Calculated properties

CaNd3Te4 (space group Cmmm), (021) surface by r²SCAN => E_vac − E_F 3.1 eV
intermetallic PdTl(21-30) surface (space group No. 194) by r²SCAN => E_vac − E_F 4.0 eV